First-principles data

HfO2 in Pca21, Ti on Hf's site next to interstitial O, charge -1, spin 1/2, about C1 symmetry by r²SCAN on HSE06 geometries (remark: this charge is never the stable one; the electron may be partly the host's own) -> total spin population on the Hf atoms -0.01 electrons, total spin population on the O atoms 1.02 electrons, total spin population on the Ti atoms -0.01 electrons